{"formula": "monoclinic LiNbSe3", "sg": "C2/c, #15", "xc": "GGA-PBE", "computed bandgap energy [eV]": 0.00}